Simulation summary

With LAK on r2SCAN geometries, we obtain for a Ga atom (neighbours O at 1.88, 1.93, 1.93 and 1.94 Å; H at 1.68 Å; nearest metal Ga at 3.05 Å; 1.68 Å from the defect) at an O vacancy holding one H (charge -1; as H on metal; the missing O was bonded to 1 In, 2 Ga and 1 Zn; nearest metals Zn at 1.9 Å, Ga at 1.9 Å, In at 2.5 Å, Ga at 2.9 Å and Ga at 3.1 Å) in amorphous InGaZnO4 (remark: such values missed their lab check; a learned potential made the glass; it may ionize in a larger cell; metals trap two of the electrons, and in HSE06 such forms are almost never as stable as charge +1; includes a lasting rearrangement of the glass) a ⁷¹Ga quadrupole coupling constant (C_Q) of 16.2 MHz and an asymmetry parameter of the nuclear quadrupole interaction of 0.02.

With DFT (PBEsol), we obtain for the band of the umbrella of CH3 bonded to N (mixed with the antisymmetric deformation of CH3 bonded to N; 7 modes per cell) at the reacting site after the step Ti(NMe2)4 → Ti(NMe2)3* + NMe2* on bare ruthenium (0001) substrate (1.0 nm² cell) (remark: not checked against measurements; the product may have lower forms) an integrated IR absorption intensity per cell, polarised along the surface normal of 2.1 km/mol.

Calculations on a W atom (in a molecule with no bond to the surface; bonded to 4 N) of intact adsorbed W(NtBu)2(NMe2)2 on hydroxylated α-cristobalite SiO₂(101) (single silanols, 4.9 OH/nm²) (coverage 0.61 per nm²) with HSE06 ΔSCF on r2SCAN+rVV10 geometries (remark: its lab check passed, but had no case like this; its calibration, in a metal, may not carry over; less sure for a transition metal in a compound) yield a binding energy E_b of the tungsten 4f7/2 level with respect to the vacuum level of the surface without adsorbates (calibrated to one measured line) of 38.93 eV.

Calculations on the etch step (*Cl)(*PCl)GaCl2 → the surface without it + GaCl3(g) (GaCl3 leaving; once the site has reacted with 3 Cl2) on bare GaP(110) (1.25 nm² cell) with HSE06-D3(BJ)//r2SCAN+rVV10 (remark: not checked against measurements) yield a reaction energy to the separated products of 1.47 eV.

Calculations on F interstitial at the C-core Lomer dislocation in SiC (F-43m) (Burgers vector 1/2⟨110⟩, line along ⟨110⟩, glide plane (001), core structure: 5/7 ring, one defect per 12.3 Å of line) with DFT (r2SCAN) (remark: not checked against measurements; the crystal between the cell's cores is strongly sheared) yield a (+1/-1) transition level above the bulk valence band maximum for the defect at the dislocation core of 1.23 eV and a charge transition level ε(+1/-1) in the bulk, relative to the VBM of 0.71 eV.

Calculations on an O atom (bonded to 4 In; 3.85 Å from the defect) at an O vacancy (charge +2; the missing O was bonded to 3 In; nearest metals In at 2.2 Å, In at 2.4 Å, In at 2.6 Å, In at 3.0 Å and In at 3.4 Å) in amorphous In2O3 with DFT (r2SCAN) (remark: not checked against measurements; a learned potential made the glass; without the cell's charged background, about 0.2 eV higher per unit of positive charge; with the core hole its sign may differ) yield an initial-state O 1s core-level binding energy shift relative to the O average in the defect-free film of -0.27 eV and an initial-state O 1s core-level binding energy shift relative to the same atom in the defect-free structure of -0.01 eV.

With LAK on r2SCAN geometries, we obtain for an In atom (with a share of the trapped electrons; neighbours O at 2.12, 2.16, 2.24 and 2.29 Å; nearest metal In at 3.07 Å; 1.69 Å from the defect) at an O vacancy (charge 0; the missing O was bonded to 4 In; nearest metals In at 1.7 Å, In at 1.9 Å, In at 2.3 Å, In at 2.4 Å and Ga at 3.5 Å) in a-In-Ga-O (cation ratio In:Ga = 2:1) (remark: such values missed their lab check, which had only other elements; a learned potential made the glass; it may ionize in a larger cell) a ¹¹⁵In quadrupolar coupling constant C_Q of 173 MHz and an asymmetry parameter of the nuclear quadrupole interaction of 0.71.

Calculations on the reaction CH2CHCH2* → CH2CCH2* + H* on Pt(111) with r2SCAN+rVV10//rev-vdW-DF2 (remark: the same calculation in rev-vdW-DF2 missed its lab check) yield an activation energy from the adsorbed reactant of 0.68 eV.

With RPBE//rev-vdW-DF2, we obtain for the reaction SiCl4* → SiCl3* + Cl* on Si-terminated PtSi(011) (axes b < a < c) precovered with 5.1 Cl per nm² (1.58 nm² cell) (remark: the barrier may be too high, as the path starts above the reactants' lowest state; the layer rearranges into a higher form than its reference, and a lower one may exist) an E_a,app (from the gas-phase reactant) of 3.27 eV and a change in transition-state energy from the clean surface, with both energies relative to the gas of 2.24 eV.

With r2SCAN+rVV10, we obtain for (1-102)-oriented α-Al₂O₃ with 8.2 HF/nm² adsorbed on a previously adsorbate-free surface (1.22 nm² cell) (remark: from a provisional projection) a mean F-Al ICOHP for added F bonded to 1 Al of -7.52 eV and an ICOBI bond index of the F–Al bonds, averaged over added F with Al coordination number 1 of 0.56.

Calculations on single Y atom on freestanding monolayer 1H-MoTe₂ with an O_Te substitutional defect in the upper face (at its deepest site) with r2SCAN+rVV10 (remark: at its deepest site the atom has taken the place of one Mo, which it pushed off) yield a r_min(Y–Te) of 2.93 angstrom.

Calculations on HfO₂ (polar orthorhombic Pca2₁) doped with Y on 6.25% of the cation sublattice and charge-balanced by vacancies on 1.56% of O sites (clamped to the polar phase's (111) plane at +1% biaxial strain, in its own lowest orientation, one quasi-random Hf30Y2O63 cell) with DFT (PBEsol) (remark: not checked against measurements) yield a calculated band gap E_g (counting any defect levels) of 3.46 eV.